First-principles data

| Formula | Space group | System | Functional | Remark | Result |
|---|---|---|---|---|---|
| FrCuF3 | I4/mcm, #140 | - | r²SCAN | - | unit-cell edge length a 6.630 Å; length of lattice vector c 7.883 Å |
| alpha-TeO2 | P41212 | P substituting for O, 3.12% P | r²SCAN | - | unit-cell edge length a 4.902 Å; length of lattice vector c 7.774 Å; mean distance between the dopant and its 2 nearest neighbours 2.508 Å; relative change in mean atomic volume 3.294 % |
| ScAl2CNO | R-3m, #166 | arsenic at the oxygen position, 1/8 substitution | r²SCAN | - | unit-cell edge length a 3.220 Å; length of lattice vector c 46.08 Å; mean distance between the dopant and the closest atom 2.272 Å; relative change in mean atomic volume 3.346 % |
| CaSn2 | R-3m, #166 | indium at the tin position (6-fold site), 6.25% In doping | r²SCAN | - | unit-cell edge length a 4.500 Å; length of lattice vector c 31.56 Å; mean distance between the dopant and its 6 nearest neighbours 3.020 Å; relative change in mean atomic volume -0.306 % |
| Cu2HgSiSeTe3 | Cm, #8 | zinc at the mercury position, 1/4 substitution | r²SCAN | - | unit-cell edge length a 8.479 Å; unit-cell edge length b 8.517 Å; length of lattice vector c 7.156 Å; mean distance between the dopant and its 4 nearest neighbours 2.660 Å; relative change in mean atomic volume -1.360 % |
| AgAlTe2 | I-42d, #122 | phosphorus at the silver position, 1/8 substitution | HSE | - | unit-cell edge length a 6.443 Å; length of lattice vector c 11.86 Å; mean distance between the dopant and its 4 nearest neighbours 2.739 Å; relative change in mean atomic volume -0.307 % |
| Ca2MgPt4Al3 | P-4m2, #115 | indium at the magnesium position, 1/4 substitution | r²SCAN | - | unit-cell edge length a 4.248 Å; length of lattice vector c 10.58 Å; mean distance between the dopant and its 8 nearest neighbours 2.839 Å; relative change in mean atomic volume 1.285 % |
| In2Al2PAs3 | Pmm2 | Ga substituting for In (next to 4 As), 1 in 8 | r²SCAN | - | unit-cell edge length a 4.112 Å; unit-cell edge length b 8.197 Å; length of lattice vector c 5.812 Å; mean distance between the dopant and its 4 nearest neighbours 2.465 Å; relative change in mean atomic volume -1.354 % |
| CrMnRuSb | F-43m | - | GGA-PBEsol | doubtful | unit-cell edge length a 6.097 Å; density 9.665 g/cm³; mean nearest-neighbour distance 2.640 Å; shortest nearest-neighbor distance 2.640 Å |
| CuHfNS | R-3m, #166 | arsenic at the sulfur position, 1/8 substitution | r²SCAN | - | unit-cell edge length a 3.635 Å; length of lattice vector c 29.69 Å; mean distance between the dopant and its 4 nearest neighbours 2.360 Å; relative change in mean atomic volume 1.068 % |
| MnFe2Al | I4/mmm | Ir substituting for Fe, 1 in 16 | GGA-PBEsol | - | unit-cell edge length a 3.974 Å; length of lattice vector c 5.637 Å; mean distance between the dopant and its 8 nearest neighbours 2.496 Å; relative change in mean atomic volume 1.621 % |
| orthorhombic perovskite CaVO3 | - | gold at the vanadium position, 1/8 substitution | r²SCAN | - | unit-cell edge length a 5.409 Å; unit-cell edge length b 7.660 Å; length of lattice vector c 5.362 Å; mean distance between the dopant and its 6 nearest neighbours 2.250 Å; relative change in mean atomic volume 5.107 % |
| Rh4InSe8 | F-43m, #216 | - | r²SCAN | - | unit-cell edge length a 10.60 Å |
| B5N4P | I-4, #82 | sulfur at the nitrogen position, 1/16 substitution | r²SCAN | - | unit-cell edge length a 6.120 Å; length of lattice vector c 3.863 Å; mean distance between the dopant and its 4 nearest neighbours 1.874 Å; relative change in mean atomic volume 3.544 % |
| CdC4N2H4Cl2 | C2/m | Br substituting for Cl, 1 in 4 | r²SCAN | - | unit-cell edge length a 12.19 Å; unit-cell edge length b 7.582 Å; length of lattice vector c 3.814 Å; mean distance between the dopant and its 6 nearest neighbours 2.879 Å; relative change in mean atomic volume 2.724 % |
| ScNiAl4 | P21/m, #11 | mercury at the aluminum position (4-fold site), 1/16 substitution | r²SCAN | - | unit-cell edge length a 3.981 Å; unit-cell edge length b 6.566 Å; length of lattice vector c 7.729 Å; mean distance between the dopant and its 4 nearest neighbours 2.622 Å; relative change in mean atomic volume 1.609 % |
| SrGeBr4 | C2 | Ga substituting for Ge, 1 in 6 | r2SCAN+rVV10 | - | unit-cell edge length a 12.39 Å; unit-cell edge length b 4.479 Å; length of lattice vector c 7.377 Å; mean distance between the dopant and its 6 nearest neighbours 2.898 Å; relative change in mean atomic volume -0.188 % |
| Hf3Zr2V3N8 | R3m, #160 | - | GGA-PBEsol | - | unit-cell edge length a 3.120 Å; length of lattice vector c 59.42 Å |
| SrIr2P2 | P32, #145 | nickel at the iridium position (site 2 of 2), 1/18 substitution | r²SCAN | - | unit-cell edge length a 6.717 Å; length of lattice vector c 7.099 Å; mean distance between the dopant and its 4 nearest neighbours 2.235 Å; relative change in mean atomic volume -0.446 % |
| Mg2YPd3 | P4/mmm, #123 | - | r²SCAN | - | unit-cell edge length a 3.294 Å; length of lattice vector c 9.784 Å |
| In3N2P | Cmc21, #36 | cadmium at the indium position (site 3 of 3), 1/12 substitution | r²SCAN | - | unit-cell edge length a 3.654 Å; unit-cell edge length b 19.96 Å; length of lattice vector c 6.098 Å; mean distance between the dopant and its 2 nearest neighbours 2.245 Å; relative change in mean atomic volume -0.059 % |
| chalcopyrite CuInSe2 | - | gold at the copper position, 1/8 substitution | r²SCAN | - | unit-cell edge length a 5.835 Å; length of lattice vector c 11.72 Å; mean distance between the dopant and its 4 nearest neighbours 2.595 Å; relative change in mean atomic volume 1.489 % |
| AgInSe2 | R-3m, #166 | chlorine at the selenium position, 1/26 substitution | GGA-PBEsol | - | unit-cell edge length a 3.940 Å; length of lattice vector c 19.41 Å; mean distance between the dopant and its 6 nearest neighbours 2.882 Å; relative change in mean atomic volume 0.308 % |
| Cd6SSe3Te2 | Pm, #6 | - | r²SCAN | - | unit-cell edge length a 7.632 Å; unit-cell edge length b 4.406 Å; length of lattice vector c 10.80 Å |